In0.1429Ga0.1429Zn0.1429O0.5714 glass, iron on the indium site, average over sites / DFT-r2SCAN (remark: the same calculation in HSE06 failed its lab check; a learned potential made the glass) / transition level above valence band (+1/0) 0.51 eV / transition level above valence band (0/-1) 2.29 eV